compound	space group	case	theory	result
Al4ScSb5	I-4, No. 82	-	PET-OMat-S (machine-learned potential)	volume 31.5 Å³/atom
Ag2Ba2S2Se	C2/m, No. 12	-	AM05	volume 27.8 Å³/atom
HfGeO4	I-4m2, No. 119	-	PET-MAD-S 1.6 (machine-learned potential)	lowest optical phonon at the zone centre (negative if imaginary) 134.2 cm⁻¹; mean lattice thermal conductivity at 300 K 10.79 W/(m K); lattice thermal conductivity across the c axis at 300 K 12.86 W/(m K); lattice thermal conductivity along the c axis at 300 K 6.668 W/(m K); mean lattice thermal conductivity at 300 K with a single isotope of each element 10.84 W/(m K)
Ag2Ga2SeSTe2	C2	+0.5% biaxial strain in the (001) plane	HSE06	lowest optical phonon at the zone centre (negative if imaginary) 29.68 cm⁻¹